Simulation summary

HSE06 on r2SCAN geometries predicts that an O atom (neighbours Ga at 1.86 Å (which has 4 O), Ga at 2.10 Å (4 O), In at 2.16 Å (6 O), In at 2.23 Å (6 O); 2.35 Å from the defect) at interstitial H (charge -1; as H on metal; nearest metals Ga at 1.7 Å, Ga at 1.8 Å, Ga at 2.5 Å, In at 2.8 Å and Ga at 3.2 Å) in amorphous InGaZnO4 (cooled at 270 K/ps) (remark: such values missed their lab check; a learned potential made the glass; usually not the lowest form at this charge; includes a lasting rearrangement of the glass) has a ¹⁷O quadrupole coupling constant (C_Q) of 1.84 MHz and an asymmetry ηQ of the quadrupole coupling tensor of 0.70.